r2SCANh gives BaHo2ZnO5 [No. 62] (remark: of the electrons alone, at long wavelengths) a refractive index of 2.01 and a birefringence magnitude of 0.0171.
revPBE gives calcite CaCO3 (remark: of the electrons alone, at long wavelengths) a refractive index of 1.63 and a birefringence magnitude of 0.182. Experiment gives it a refractive index of 1.6 (powder, chalk) and a size of the birefringence of 0.172 (calcite, optically negative).
BLYP gives nantokite (CuCl) (remark: of the electrons alone, at long wavelengths) a refractive index of 2.25 and a birefringence magnitude of 0.000. When it is measured, the refractive index is 1.933 (zincblende, single crystal, at 671 nm).
B3LYP gives Pb5(PO4)3Cl [No. 176] (remark: of the electrons alone, at long wavelengths) a refractive index of 1.94 and a birefringence magnitude of 0.00504. Experiment gives it a refractive index of 2.06 (pyromorphite, at 589 nm) and a size of the birefringence of 0.01 (pyromorphite, at 589 nm, uniaxial negative).